ordered Ga₀.₅Al₀.₅As₀.₅Sb₀.₅ (space group P3m1), applied [11̄00]–[0001] shear of +1.8% by optB88-vdW → E_strain 0.705 meV per atom, shearing stress (τ) 0.465 GPa
ScCuS₂ (space group P3m1), ε_[0001] = -1.6%, uniaxial by RPBE → E_strain 1.750 meV per atom, σ_uniaxial (tensile > 0) -1.757 GPa
NiAs-type SnCu (space group P63/mmc), -4.5% uniaxial strain along [0001], other dimensions held by r2SCAN+SOC (remark: doubtful) → E_strain 22.29 meV per atom
YPt2Ga2 (space group I4/mmm), -3% biaxial strain in the (110) plane by PET-OMAD-S (machine-learned potential) → E_strain 16.77 meV per atom, mean in-plane stress (negative in compression) -2.959 GPa
Fe₂Mn (space group I4/mmm), ε_[110] = -3%, uniaxial by MEAM (force field) → E_strain 1.090 meV per atom, σ_uniaxial (tensile > 0) -0.734 GPa
RbLaMn₄As₄ (space group C2/m), applied [010]–[001] shear of +2.25% by MACE-MPA-0 (machine-learned potential) → E_strain 1.292 meV per atom, shearing stress (τ) 0.938 GPa
BiFe₂AlO₆ (space group R3), -3% isotropic strain within the (0001) plane by MACE-MPA-0 (machine-learned potential) → E_strain 16.40 meV per atom, mean in-plane stress (negative in compression) -5.744 GPa
MgO (space group Fm-3m), +3% biaxial strain in the (001) plane, other dimensions held by rigid-ion Morse (force field) → E_strain 18.87 meV per atom, mean in-plane stress (negative in compression) 9.632 GPa